Computed values

| Crystal | Functional | Remark | Standard deviation over sites of the Fermi level, counted upwards from the conduction band minimum, at which the ion takes two electrons and parts into a neutral O vacancy and a distant ion (charge +1) [eV] |
|---|---|---|---|
| Cl on O's site in amorphous In-Ga-Zn oxide (In:Ga:Zn = 4:2:3) | HSE06 | a learned potential made the glass; not checked against measurements; some of the neutral vacancies are shallow in r2SCAN, and may ionise in a larger cell | 0.17 |